- MgInAl10 (C2/m): PBE calculated density 3.173 g/cm^3, ⟨dNN⟩ 2.865 Å, lattice parameter along the a axis 9.696 Å, lattice constant b 8.800 Å, lattice constant c 5.118 Å, β (conventional cell) 101.4 degrees
- AsGa6P3Sb2 (P1): PBEsol calculated density 4.984 g/cm^3, ⟨dNN⟩ 2.407 Å, lattice parameter along the a axis 6.968 Å, lattice constant b 6.969 Å, lattice constant c 6.971 Å, average bond length from As to its 4 closest atoms 2.456 Å
- Li3PdPt6 (Pm): PBEsol calculated density 15.29 g/cm^3, ⟨dNN⟩ 2.640 Å, lattice parameter along the a axis 4.663 Å, lattice constant b 2.704 Å, lattice constant c 11.30 Å, β (conventional cell) 98.32 degrees
- Cd2HgS8Zn5 (Pm): LDA calculated density 5.074 g/cm^3, ⟨dNN⟩ 2.332 Å, lattice parameter along the a axis 6.760 Å, lattice constant b 3.851 Å, lattice constant c 12.68 Å, β (conventional cell) 90.08 degrees